Bi1 Mo1 O3 (R3c)
functional: r2SCAN+rVV10
computed bandgap energy: 0.29 eV

LaPdCu2 (Pmma)
functional: r2SCAN+rVV10
computed bandgap energy: 0.00 eV